Computed values

## SrSnP2O8 (space group C2/m)
SOGGA11-X results
computed Eg: 7.85 eV
expt.: SrSnP2O8 (phase not stated): optical gap = 3.76 eV (UV absorption edge, UV-Vis absorption)

## V3CrAl2C2 (space group P3m1)
DFT (PBEsol) results
formation enthalpy: -0.47 eV atom⁻¹

## Cs2RbAgF6 (space group Fm-3m)
optB88-vdW results
formation enthalpy: -2.31 eV atom⁻¹

## trigonal PdNi₂ (space group P3̄m1)
DFT-LDA results
formation enthalpy: 0.09 eV atom⁻¹

## cubic ordered Si₀.₅Sn₀.₅ (space group F4̄3m), under biaxial strain of +1.5% in the (111) plane
GLLB-SC results
hole conductivity effective mass (directional harmonic mean): 0.100 m_e

## In2GaAl2N5 (space group I-4m2)
HSE06 hybrid DFT results
computed Eg: 2.09 eV

## cubic NaYCo₄O₈ (space group F4̄3m)
rSCAN results
computed direct band gap: 1.790 eV

## monoclinic Sc₂In₄Te₃S₅ (space group Pm), shear strain of +2.25% between the [100] and [010] directions
OFR2 results
average DOS within approximately ±0.4 eV of the Fermi level: 0.322 states/eV per atom